Fe2NiSn [F-43m] / PET-OMat-S (machine-learned potential) (remark: without LO-TO splitting) / highest zone-center phonon 234 cm-1
CdSb2 [I4122] / LDA (remark: without LO-TO splitting) / highest zone-center phonon 177 cm-1
PbCu<sub>2</sub>Te<sub>3</sub> [Imm2, no. 44] / LDA (remark: without LO-TO splitting) / highest zone-center phonon 196 cm-1
Bi<sub>2</sub>Sc<sub>3</sub> [R-3m, no. 166] / PBEsol (remark: without LO-TO splitting) / highest zone-center phonon 256 cm-1
Mo<sub>2</sub>HfWS<sub>8</sub> [P-6m2, no. 187] / GFN1-xTB (tight binding) (remark: doubtful: it relaxed to a cell whose proportions differ from the given one's by over 8%; without LO-TO splitting) / highest zone-center phonon 417 cm-1
RuBaTe [P-6m2, no. 187] / PBEsol (remark: without LO-TO splitting) / highest zone-center phonon 221 cm-1
In<sub>4</sub>GaP<sub>4</sub>Bi [Imm2, no. 44] / PET-MAD-S 1.6 (machine-learned potential) (remark: without LO-TO splitting) / highest zone-center phonon 336 cm-1
PdIrGe [P63mc] / PBEsol (remark: without LO-TO splitting) / highest zone-center phonon 245 cm-1
Sn<sub>3</sub>S<sub>5</sub>Se [P31m, no. 157], (0001)-plane biaxial strain: -1.5% / PET-OMAD-S+D3(BJ) (machine-learned potential) (remark: without LO-TO splitting) / highest zone-center phonon 337 cm-1
AgZrMg<sub>4</sub> [P4/mmm, no. 123] / PET-MAD-S 1.6 (machine-learned potential) (remark: without LO-TO splitting) / highest zone-center phonon 261 cm-1
Mg<sub>4</sub>PbTe<sub>2</sub>Se<sub>3</sub> [Cm, no. 8] / r²SCAN (remark: without LO-TO splitting) / highest zone-center phonon 294 cm-1
Sc<sub>2</sub>AgLiTe<sub>4</sub> [I-4, no. 82] / r²SCAN (remark: without LO-TO splitting) / highest zone-center phonon 278 cm-1
EuCuCoP2 [I-4m2] / PBEsol (remark: without LO-TO splitting) / highest zone-center phonon 342 cm-1
PtSn<sub>2</sub>HfS<sub>8</sub> [C2/m, no. 12], (100)-plane biaxial strain: +1.5% / r²SCAN (remark: without LO-TO splitting) / highest zone-center phonon 339 cm-1
SnPb<sub>2</sub>S<sub>3</sub> [P-3m1, no. 164] / PBEsol (remark: without LO-TO splitting) / highest zone-center phonon 234 cm-1
B<sub>3</sub>N<sub>2</sub>P [I-4m2, no. 119] / LDA (remark: without LO-TO splitting) / highest zone-center phonon 1056 cm-1
SnPt<sub>2</sub>Sc [P6<sub>3</sub>/mmc, no. 194] / PBEsol (remark: without LO-TO splitting) / highest zone-center phonon 222 cm-1
Nb<sub>2</sub>Ti<sub>2</sub>CN<sub>3</sub> [P4mm, no. 99] / PBEsol (remark: without LO-TO splitting) / highest zone-center phonon 635 cm-1
MoMgSrBaO<sub>6</sub> [F-43m, no. 216] / PBEsol (remark: without LO-TO splitting) / highest zone-center phonon 802 cm-1
CdAgBi [P63mc] / PBEsol (remark: without LO-TO splitting) / highest zone-center phonon 127 cm-1
ZrKCs<sub>2</sub>OH<sub>5</sub> [I4mm, no. 107], +0.5% [100] uniaxial strain / r²SCAN (remark: without LO-TO splitting) / highest zone-center phonon 1456 cm-1
Ga<sub>2</sub>CuAgO<sub>4</sub> [P-6m2, no. 187] / HSE06 (remark: without LO-TO splitting) / highest zone-center phonon 744 cm-1
InSrBaAsO<sub>6</sub> [F-43m, no. 216] / PBEsol (remark: without LO-TO splitting) / highest zone-center phonon 750 cm-1
Cd<sub>5</sub>Se<sub>3</sub>Te<sub>2</sub> [Imm2, no. 44], (010)-plane biaxial strain: -1.6% / r²SCAN (remark: without LO-TO splitting) / highest zone-center phonon 191 cm-1
In<sub>2</sub>RbKAs<sub>2</sub>O [Cm, no. 8] / r²SCAN (remark: without LO-TO splitting) / highest zone-center phonon 583 cm-1
Cd3Hg2S5 [I-4m2] / PET-OMat-S (machine-learned potential) (remark: without LO-TO splitting) / highest zone-center phonon 271 cm-1
MoTa<sub>2</sub>Se<sub>4</sub>Te<sub>2</sub> [P3m1, no. 156], under uniaxial strain of -3.6% in the [11-20] direction, other dimensions fixed / rVV10 (remark: without LO-TO splitting) / highest zone-center phonon 272 cm-1
Mo<sub>3</sub>SSe<sub>2</sub>Te<sub>3</sub> [P3m1, no. 156] / rVV10 (remark: without LO-TO splitting) / highest zone-center phonon 334 cm-1
GeSi<sub>4</sub> [I-4m2, no. 119] / HSE06 (remark: without LO-TO splitting) / highest zone-center phonon 511 cm-1
CuMo<sub>2</sub>Nb [Ama2, no. 40] / PET-OMAD-S (machine-learned potential) (remark: without LO-TO splitting) / highest zone-center phonon 253 cm-1
ZnAg<sub>2</sub>Ni<sub>2</sub> [I4/mmm, no. 139] / PBEsol (remark: without LO-TO splitting) / highest zone-center phonon 252 cm-1
SnAgY<sub>2</sub> [Fm-3m, no. 225] / rev-vdW-DF2 (remark: without LO-TO splitting) / highest zone-center phonon 150 cm-1